DFT results

compound & space group & system & functional & remark & result \\
\hline
monoclinic zirconia & - & vanadium replacing Zr, q = +1 & DFT (r2SCAN) & - & Bader charge of O (one atom 2.8 Å from the defect's centre) -1.30 e; Bader charge of Zr (one atom 3.2 Å from the defect's centre) 2.66 e; Bader charge of Zr (one atom 3.4 Å from the defect's centre) 2.67 e; Bader charge of Zr (mean over 2 atoms 3.5 Å from the defect's centre) 2.67 e; Bader charge of Zr (mean over 2 atoms 3.6 Å from the defect's centre) 2.66 e; Bader charge of O (mean over 2 atoms 3.6 Å from the defect's centre) -1.29 e \\
IGZO & P2/m, monoclinic & Zn antisite on the Ga site adjacent to W replacing In (ZnGa–WIn), row-type Ga/Zn order, net charge +2, at the In position surrounded by 6 O between 2.15 and 2.21 Å away & DFT (r2SCAN) & - & Bader charge of O (one atom 0.8 Å from the defect's centre) -1.14 e; Bader charge of Zn (one atom 1.8 Å from the defect's centre) 1.34 e; Bader charge of O (one atom 2.1 Å from the defect's centre) -1.28 e; Bader charge of O (one atom 2.3 Å from the defect's centre) -1.21 e; Bader charge of O (one atom 2.4 Å from the defect's centre) -1.25 e; Bader charge of Zn (one atom 2.9 Å from the defect's centre) 1.34 e \\
amorphous Ta2O5 between TiN(001) electrodes with 5.2 more O per nm² & - & O atom (bonded to 2 Ta at 1.86 to 1.92 Å with an angle of 154°; 4.0 Å into the amorphous Ta2O5 from the electrode's outer plane) in a stack & DFT (r2SCAN) & one small model of the interface & Bader charge of O (ground state) -1.19 e; gain of electrons on the atom with a core hole (in the bands within about 1 eV of the Fermi level) 0.00 \\
β-Ga2O3 & C2/m & Al on Ga's site next to Si on Ga's site, charge +1, on the Ga site with 6 O at 1.94 to 2.07 Å and the Ga site with 4 O at 1.84 to 1.87 Å & DFT (r2SCAN) & - & Bader charge of O (one atom 0.9 Å from the defect's centre) -1.58 e; Bader charge of O (mean over 2 atoms 2.1 Å from the defect's centre) -1.40 e; Bader charge of O (one atom 2.2 Å from the defect's centre) -1.50 e; Bader charge of O (mean over 2 atoms 2.8 Å from the defect's centre, the lower in value of 2 sorts there) -1.48 e; Bader charge of O (mean over 2 atoms 2.8 Å from the defect's centre, the higher in value of 2 sorts there) -1.38 e; Bader charge of Ga (one atom 2.9 Å from the defect's centre) 1.99 e \\
(101) surface of α-cristobalite SiO$_2$ with a single-silanol density of 4.9 nm⁻² & - & O atom (in C4H10AlO4; bonded to 2 O) of the adsorbed product of the step O-AlMe(OiPr)* + O3 → O-Al(OiPr)(CH2-OOOH)* (earlier: AlMe2(OiPr) monomer binds at O-H and loses Me as CH4), surface coverage 0.61 nm⁻² & r2SCAN on r2SCAN+rVV10 geometries & the product may have lower forms & Bader charge of O (ground state) -0.03 e \\
B4 zinc oxide & - & O vacancy adjacent to Li replacing Zn (VO–LiZn), charge +1, atom: O with 1 Li at 1.87 Å and 3 Zn at 1.93 to 1.95 Å, 1.9 Å from the defect & DFT (r2SCAN) & - & Bader charge of O (ground state) -1.31 e; change in the Bader charge of O (from the perfect crystal) -0.04 e \\
Si(100)-p(2×2) (clean, buckled dimers) & - & O atom (bonded to H and C, and to Si of the surface) of intact adsorbed EtOH, surface coverage 0.85 nm⁻² & r2SCAN on r2SCAN+rVV10 geometries & - & Bader charge of O (ground state) -1.29 e; Bader charge of O (with the core hole, counting its charge) -0.94 e; adsorbate's gain of Bader electrons with the core hole (which overstates the charge transfer) 0.26 \\
alpha-alumina & R$\bar{3}$c, rhombohedral & S replacing O (SO), charge 0, atom: O with 4 Al at 1.80 to 2.04 Å, 3.8 Å from the defect & DFT (r2SCAN) & - & Bader charge of O (ground state) -1.68 e; change in the Bader charge of O (from the perfect crystal) -0.01 e \\
clean RuAl(110) & - & O atom (bonded to N) of intact adsorbed NO, surface coverage 1.00 nm⁻² & r2SCAN on r2SCAN+rVV10 geometries & at best metastable, as a reacted form is lower & Bader charge of O (ground state) -0.48 e; Bader charge of O (with the core hole, counting its charge) -0.43 e; adsorbate's gain of Bader electrons with the core hole (which overstates the charge transfer) 1.02 \\
orthorhombic Hf0.5Zr0.5O2 between W(001) electrodes & - & O atom (bonded to 2 Hf at 2.03 to 2.08 Å and 1 W at 2.04 Å; 2.1 Å into the orthorhombic Hf0.5Zr0.5O2 from the electrode's outer plane that the polarization points towards) in a stack & DFT (r2SCAN) & one small model of the interface & Bader charge of O (ground state) -1.33 e; gain of electrons on the atom with a core hole (in the bands within about 1 eV of the Fermi level) 0.00 \\
amorphous HfO2 between TiN(001) electrodes with 5.2 more O per nm² & - & O atom (bonded to 1 H at 0.97 Å, 1 Ti at 2.00 Å and 1 Hf at 2.39 Å; bonded to the added H; 2.1 Å into the amorphous HfO2 from the electrode's outer plane) at interstitial H (2.4 Å into the amorphous HfO2 from the electrode's outer plane) in a stack & DFT (r2SCAN) & one small model of the interface; the stack has a lower, rebuilt form & Bader charge of O (ground state) -1.25 e; gain of electrons on the atom with a core hole (in the bands within about 1 eV of the Fermi level) 0.00 \\
O-covered Mo(110) (0.50 ML, threefold sites, 2×1) & - & O atom (bonded to C, and to 2 Mo of the surface) of intact adsorbed tricarbonyl(1,3-cyclohexadiene)ruthenium, surface coverage 0.89 nm⁻² & r2SCAN on r2SCAN+rVV10 geometries & at best metastable, as a reacted form is lower & Bader charge of O (ground state) -1.14 e; Bader charge of O (with the core hole, counting its charge) -0.76 e; adsorbate's gain of Bader electrons with the core hole (which overstates the charge transfer) 0.83 \\
aminated monoclinic HfO2(001), with 3.8 bridging NH2 and 3.8 bridging OH per nm² & - & O atom (bonded to C, and to 2 Hf of the surface) of intact adsorbed acetic acid, coverage 0.95 per nm² & r2SCAN on r2SCAN+rVV10 geometries & the surface is metastable, as it has a lower form; at best metastable, as a reacted form is lower; a bond of the surface opens & Bader charge of O (ground state) -1.27 e; Bader charge of O (with the core hole, counting its charge) -0.75 e; adsorbate's gain of Bader electrons with the core hole (which overstates the charge transfer) 0.36 \\
amorphous ZrO$_2$ sandwiched between TiN(001) electrodes & - & O atom (bonded to 3 Zr at 2.06 to 2.21 Å; 4.3 Å into the amorphous ZrO2 from the electrode's outer plane) in a stack & DFT (r2SCAN) & one small model of the interface; the stack has a lower, rebuilt form & Bader charge of O (ground state) -1.35 e; gain of electrons on the atom with a core hole (in the bands within about 1 eV of the Fermi level) 0.00 \\
(111) surface of TiN with a full oxygen overlayer where the next nitrogen layer would lie and hydrogen on every third oxygen atom & - & surface O atom (bonded to 3 Ti; accepting an H bond from N; 0.1 Å below the adsorbate-free surface's top heavy atom) beside reacted BuNH2 (turned into C4H12N (with H from the slab, with no bond to the surface)), surface coverage 1.08 nm⁻² & r2SCAN on r2SCAN+rVV10 geometries & an idealized termination; other products may be lower; the hole is probably overscreened in this small cell & Bader charge of O (with the core hole, counting its charge) -0.83 e \\
Ru(0001), with a quarter layer of O in hcp hollows (2×2) & - & O atom (bonded to S) of intact adsorbed MeSO3H, coverage 0.99 per nm² & r2SCAN on r2SCAN+rVV10 geometries & at best metastable, as a reacted form is lower & Bader charge of O (ground state) -1.30 e; Bader charge of O (with the core hole, counting its charge) -0.74 e; adsorbate's gain of Bader electrons with the core hole (which overstates the charge transfer) 0.29 \\